## Cs2S2 (Immm)
diffusion Monte Carlo on cohesion (with LDA's fixed nodes) results
diffusion Monte Carlo cohesive energy: 3.04 eV per atom